Simulation summary

Compound; Symmetry; Method; Remark; Heat of formation [eV per atom]
Pb3ZrTi2O9; Pm, No. 6; MACE-MPA-0 (machine-learned potential); -; -2.50
Cd4Hg4SSeTe6; Pmm2; AM05; doubtful: it includes the strain energy of another functional's geometry; -0.30
HfZrS4; P2/m, No. 10; PET-MAD-S 1.6+D3(BJ) (machine-learned potential); -; -1.90
CoCu3; R-3m; MACE-MPA-0 (machine-learned potential); -; 0.08
SnSi4C5; R3m; PBE; doubtful: it includes the strain energy of another functional's geometry; 0.06
TiV3Al2C2; P3m1, No. 156; PET-OMat-S (machine-learned potential); -; -0.59
Au2PTe3I2; Pm, No. 6; PET-OMat-S (machine-learned potential); -; -0.10
SnSiO4; C2; PBE; -; -1.99